Computed values

Q: What does MS-PBEl give for Al2 Cu2 Pd2 Ta1 Ti1 (P$\bar{4}$m2, #115)?
A: The volume is 14.5 A^3/atom.